Simulation summary

1. Hf2Zr (space group Immm): r²SCAN V/N 22.4 A^3/atom
2. OsGe₂ (osmium digermanide) (space group C2/m): r²SCAN magnetic moment per atom 0.00 μB/atom